DFT results

Hf2Ti4In2N (I4/mmm) by r²SCAN → DOS at EF with SOC 0.74 per eV per atom
Rh3PtSn4 (Pm, no. 6) by r²SCAN → DOS at EF with SOC 0.38 per eV per atom
TiNbMoIr (F-43m, no. 216) by r²SCAN → DOS at EF with SOC 0.25 per eV per atom
Ta4Ga2N (Pbam, no. 55) by r²SCAN → DOS at EF with SOC 0.30 per eV per atom
Zr2Rh4Pt2B (I4/mmm, no. 139) by r²SCAN → DOS at EF with SOC 0.55 per eV per atom, cohesive energy Ec including the spin-orbit interaction 6.36 eV atom⁻¹
Mg5In2Sn4 (P2/m) by r²SCAN → DOS at EF with SOC 0.41 per eV per atom
Ta2Ga3Al4 (C2/m, no. 12) by r²SCAN → DOS at EF with SOC 0.34 per eV per atom
Th7Pb (Fm-3m, no. 225) by r²SCAN → DOS at EF with SOC 1.38 per eV per atom